First-principles data

monoclinic LaMoO4 (C2/c, #15), (11-1) facet, terminated by half a layer of O over Mo, O, O, La, O, O, La, O, O, Mo, 2 O and Mo by r²SCAN+U → computed surface band gap 1.12 eV
triclinic NaLuP2S6 (P-1, #2), (-112) facet, terminated by S (out of 3 S) over S, 2 S (out of 3 S) and S by DFT-r2SCAN → computed surface band gap 2.80 eV
monoclinic AgGeNbO5 (C2/c, #15), (100) facet, terminated by O over O and AgGeNbO by DFT-r2SCAN → computed surface band gap 2.11 eV
Ba2CrO4 (Pnma), (100) surface, ending in Ba over 3 O, Cr and BaO by r²SCAN+U → computed surface band gap 0.97 eV
monoclinic Dy2O3 (C2/m, #12), (20-1) facet, terminated by O over O and 2 Dy by DFT-r2SCAN (remark: 4f levels left out) → computed surface band gap 4.56 eV
SrAs2O4 (C2), (40-1) surface, ending in As over O, O, O, As, Sr, O and As by r²SCAN+rVV10 → computed surface band gap 4.00 eV
orthorhombic Ba3CoRu2O9 (Cmcm, #63), (110) facet, terminated by half a layer of Ba2Co2 over O by r²SCAN+U → computed surface band gap 1.06 eV
tetragonal LiBeAs (P4/nmm, #129), (100) facet, terminated by half a layer of LiBeAs over LiBeAs by DFT-r2SCAN → computed surface band gap 0.64 eV
Na3CoO3 (P-1), (001) surface, ending in Na over O by r²SCAN+U → computed surface band gap 2.05 eV
hexagonal YGaO3 (P63cm, #185), (10-10) facet, terminated by O over YGaO, O and YGaO3 by DFT-r2SCAN → computed surface band gap 3.40 eV
B2AsP (P-4m2), (001) surface, ending in half a plane of As over B by DFT-r2SCAN → computed surface band gap 0.00 eV
monoclinic C10H8Br4CdN2 (P21/c, #14), (010) facet, terminated by H over Br, C (out of CN), half a layer of C, H, half a layer of C, half a layer of C, H, half a layer of C, N (out of CN), H and Br by r²SCAN+rVV10 → computed surface band gap 2.95 eV
Y4N2Te2Se (C2/m), (001) surface, ending in Te over Y by DFT-r2SCAN → computed surface band gap 0.44 eV
triclinic C12H24Br2FeN24O6 (P-1, #2), (1-10) facet, terminated by O (out of NO2) over H (out of 3 H), H, H (out of 3 H), Br (out of BrO), O (out of BrO), 2 H (out of 3 H), 2 H (out of 3 H), H, NO (out of NO2) and C2N by r²SCAN+rVV10 → computed surface band gap 0.63 eV
Ruddlesden-Popper Ba2ZrS4, (001) facet, terminated by S over Ba by r²SCAN+rVV10 → computed surface band gap 0.89 eV
monoclinic MgMo2O7 (P21/c, #14), (001) facet, terminated by O over O and MgO2 by DFT-r2SCAN → computed surface band gap 3.88 eV
triclinic C28H28Br2Cd2N4O10 (P-1, #2), (101) facet, terminated by O over H by r²SCAN+rVV10 → computed surface band gap 3.08 eV
monoclinic SrCu2(SeO3)2Cl2 (P21, #4), (100) facet, terminated by O over SrSeCl by DFT-r2SCAN → computed surface band gap 1.36 eV
orpiment (As2S3) (P21/c), (010) surface, ending in S over S and As by r²SCAN+rVV10 → computed surface band gap 2.08 eV
orthorhombic Sr3In2P4 (Pnnm, #58), (110) facet, terminated by P over In, Sr and P by r²SCAN+rVV10 → computed surface band gap 0.69 eV
LaBiO4 (C2/c), (010) surface, ending in 2 O over La by DFT-r2SCAN → computed surface band gap 1.19 eV
rhombohedral ZnGaPS (R3m, #160), (11-20) facet, terminated by ZnGaPS over ZnGaPS by DFT-r2SCAN → computed surface band gap 2.09 eV
NaInS2 (R-3m), (10-14) surface, ending in S over NaIn by DFT-r2SCAN → computed surface band gap 2.31 eV
monoclinic TaVO4 (P21/c, #14), (11-1) facet, terminated by O over TaVO2 by r²SCAN+U → computed surface band gap 0.68 eV
monoclinic Y2O2(SO4) (C2/c, #15), (20-1) facet, terminated by 2 O over O by DFT-r2SCAN → computed surface band gap 5.32 eV
BaAu2P4 (Fddd), (001) surface, ending in half a plane of Ba over 2 P by DFT-r2SCAN → computed surface band gap 0.46 eV
cubic Ba2ZnTeO6 (Fm-3m, #225), (111) facet, terminated by half a layer of Zn over BaO3 by DFT-r2SCAN → computed surface band gap 1.31 eV
rhombohedral GeSb2Se4 (R-3m, #166), (0001) facet, terminated by Se over Sb by r²SCAN+rVV10 → computed surface band gap 0.26 eV
monoclinic Cs2Li3I5 (C2/m, #12), (001) facet, terminated by half a layer of Li over I by r²SCAN+rVV10 → computed surface band gap 4.55 eV
PbCl2-type BaBrCl (Pnma), (100) surface, ending in Cl over Br by r²SCAN+rVV10 → computed surface band gap 4.63 eV
orthorhombic MgV3O7 (Pnma, #62), (110) facet, terminated by O over V and 2 O by r²SCAN+U → computed surface band gap 1.08 eV
HP-Bi2O3, (10-10) facet, terminated by O over O by DFT-r2SCAN → computed surface band gap 2.11 eV